Compound & Space group & Case & Functional & Remark & Mean density of states in a window of roughly ±0.4 eV centred on EF [states/eV per atom] \\
\hline
AuIn2 & Fm-3m & Gd substituting for In, 1 in 16 & HSE & doubtful & 0.300 \\